At the r²SCAN level, a neutral Mg_Mn center in rhombohedral MgMnO3 (R-3, #148) (40-atom cell) shows a net spin moment of the cell of 1.002 μB and a largest spin moment on one atom of 2.789 μB.

At the GGA-PBE level, a C_N center (next to 3 V) in hexagonal Al3V3N8 (P-6, #174) (12.5% C) (remark: doubtful) shows a net spin moment of the cell of 0.234 μB and a largest spin moment on one atom of 0.100 μB.